First-principles data

LaPrCr2O6 (space group Pmc2_1, No. 26) by r2SCAN+rVV10 (remark: 4f moments left out) → maximum on-site magnetic moment 2.32 μ_B, net magnetization 0.00 T, E(lowest non-FM order) − E(FM) -76 meV per magnetic atom
Ru2WSi (space group I4/mmm, No. 139) by r²SCAN → theoretical E_gap 0.00 eV
MgSiO3 ilmenite, N in an interstitial position (N_i) by r²SCAN → change in cell volume induced by one extra nitrogen atom 14.3 Å^3, ΔM_tot of the cell on adding one N atom 1 μ_B
CrB-type ScSi, (101) face by r2SCAN+rVV10 → surface formation energy 1.50 J m⁻²